First-principles data

Within HSE, the calcium-magnesium pair (CaAl–MgAl) in w-aluminum nitride (charge -1, spin 1/2, about Cs symmetry, nucleus: Ca with 5 N at 2.18 to 2.89 Å, part of the defect, 2.19 Å from the atom with the most spin) (remark: the isotropic part lacks core polarization) is found to have an A_iso(⁴³Ca) of -20.9 MHz and an anisotropic ⁴³Ca hyperfine constant b (A∥ = a + 2b) of -8.44 MHz.